Calculated properties

| Crystal | Space group | Method | Energy separation between the two highest valence bands [eV] |
|---|---|---|---|
| CsPaO3 | Pm-3m | r²SCAN | 0.00 |
| KCaAlH6 | P312 | r²SCAN | 0.00 |
| SrSe2 | I4/mcm | r²SCAN+rVV10 | 1.19 |
| SrLu2F8 | C2/m | r²SCAN | 0.02 |
| CsIn3F10 | Pmma | r²SCAN | 0.00 |
| AcH2F | P63/mmc | r²SCAN | 0.99 |
| Ag3GeF7 | Cm | r²SCAN | 0.21 |
| K2MoAs2O9 | P21/c | r²SCAN | 0.00 |
| CsBaMg2F7 | P4/mmm | r²SCAN | 0.00 |
| RbAl3P6O20 | C2221 | r²SCAN | 0.00 |
| RbBr2Cl | R3m | r²SCAN+rVV10 | 0.00 |
| copper diphosphide | P21/c | r²SCAN | 0.31 |
| Sr(ClO4)2·9H2O | Cmcm | r²SCAN+rVV10 | 0.00 |
| C16H12BrNO2 | P-1 | r²SCAN+rVV10 | 0.00 |
| Fr2YInI6 | Fm-3m | r²SCAN+rVV10 | 1.25 |
| α-platinum dioxide | P63mc | r²SCAN+rVV10 | 0.02 |
| Ba4GeN4 | P-1 | r²SCAN | 0.02 |
| Cu2MgSiTeSe3 | Cm | r²SCAN | 0.04 |
| Ba4ZnTiTa2O12 | I41/amd | r²SCAN | 0.00 |
| K5H4Cl | R-3m | r²SCAN | 0.00 |
| Sc2SnSe4 | C2/m | r²SCAN+rVV10 | 0.99 |
| FrYbCl3 | Pm-3m | r²SCAN+rVV10 | 0.00 |
| Mg10TiSnO8(BO3)4 | C2/m | r²SCAN | 0.00 |
| Cs2SbHCl6 | Cm | r²SCAN+rVV10 | 1.26 |
| NiSiSe3 | C2/m | r²SCAN+rVV10 | 0.05 |
| Nb3O2Cl5 | Pnnm | r²SCAN | 0.00 |
| strontium nitride hydride | R-3m | r²SCAN | 0.00 |
| K2AgPaSe4 | P2/m | r²SCAN+rVV10 | 0.22 |
| La3NbO4Se2F2 | Pnma | r²SCAN | 0.00 |
| CsPaPo3 | Pm-3m | r²SCAN+rVV10 | 0.00 |
| Cs2SrH2F2 | I4/mmm | r²SCAN+rVV10 | 0.00 |
| C8H8O2S2 | P-1 | r²SCAN+rVV10 | 0.28 |